| formula | symmetry | system | theory | remark | E_f [eV per atom] | experiment |
|---|---|---|---|---|---|---|
| rhombohedral Ni4Ga3Ge | R3 | - | HSE06 hybrid DFT | doubtful: it includes the strain energy of another functional's geometry | -0.44 | - |
| tetragonal LaFeAl2O6 | P4/mmm | - | DFT (PBEsol) | not the ground state | -2.48 | - |
| orthorhombic Y2ScGaN4 | Cmmm | - | PET-OMAD-S (machine-learned potential) | - | -1.36 | - |
| Cu2MgGeTe4 | I-4 | - | DFT-LDA | doubtful: it includes the strain energy of another functional's geometry | -0.12 | - |
| orthorhombic Ti3Ir2NiIn2Si | Amm2 | Pm-ordered, unlike-pair fraction 55% | r2SCAN meta-GGA | - | -0.66 | - |
| hexagonal Zr3PtNiAgAl3 | P-62c | - | r2SCAN meta-GGA | - | -0.71 | - |
| H2Cd2O3 | P-3m1 | - | BEEF-vdW | - | -1.03 | - |
| orthorhombic Ca3Ti2O7 | Imm2 | - | MACE-MPA-0 (machine-learned potential) | - | -3.23 | Ca3Ti2O7 (Cmc21): formation enthalpy -3950.5 kJ/mol (298 K) |
| tetragonal Ag2Rh5 | I4/mmm | - | r2SCAN meta-GGA | - | 0.09 | - |
| tetragonal KMgAsO4 | I-4 | - | HSE06 hybrid DFT | - | -2.04 | - |
| tetragonal LiMnBi | P4/nmm | - | HSE06 hybrid DFT | doubtful: it includes the strain energy of another functional's geometry | -0.34 | - |
| tetragonal AlTi4W5 | P4/mmm | - | DFT (PBEsol) | - | 0.07 | - |
| orthorhombic CoPtNiSi3 | Pmm2 | - | DFT-LDA | doubtful: it includes the strain energy of another functional's geometry | -0.43 | - |
| orthorhombic SrCa3Ti4O12 | Amm2 | - | MACE-MPA-0+D3(BJ) (machine-learned potential) | - | -3.38 | - |
| C6H18Cl2N2Pd | C2/m | - | rVV10 | - | -0.32 | - |
| tetragonal Ru4CuAl5 | P4/mmm | - | rSCAN | doubtful: it includes the strain energy of another functional's geometry | -0.64 | - |